[DFT (r2SCAN)] Sc4Ga5Al in P4/m: dNN(Ga–Ga) = 2.48 Å, closest Ga–Al contact distance = 2.61 Å, closest Sc–Ga contact distance = 2.79 Å
[DFT (r2SCAN)] HfIrNiZr in F4̄3m: R at λ = 450 nm = 40 %, R at λ = 550 nm = 36 %, R at λ = 633 nm = 45 %, R at λ = 650 nm = 50 %
[DFT (r2SCAN)] InMgRh in P4₂/mmc: rigidity modulus = 50.1 GPa, Young's modulus E = 128 GPa, transverse contraction ratio = 0.28, crystal density = 6.63 g/cc, modulus of hydrostatic compression = 95.5 GPa, universal anisotropy index A^U = 0.59
[DFT (r2SCAN)] Mo₂Si in I4/mcm (remark: metallic, and in good metals electrons carry most of the heat): electronic thermal conductivity from the Wiedemann–Franz law at room temperature = 21 W/mK, B/G = 2.01, longitudinal sound velocity vL = 7.15 km/s, transverse acoustic velocity = 3.91 km/s, average acoustic velocity = 4.36 km/s, characteristic Debye temperature Θ = 533 K, glass limit of κ_lat = 1.4 W/mK